Simulation summary

Compound  Symmetry  Theory  Volume [Å³ per atom]
monoclinic FeN3PuSr  P21/m, monoclinic  DFT (r2SCAN)  16.0